formula & space group & case & theory & density of states within about 0.2 eV of the Fermi level [states/eV per atom] \\
\hline
PtNi3Al4 & P4/mmm & +1.8% shear strain between [001] and [110] & LDA (VWN) & 0.405 \\
lanthanum hexaboride & Pm$\bar{3}$m & on the lattice of SrB6 & PW91 & 0.137 \\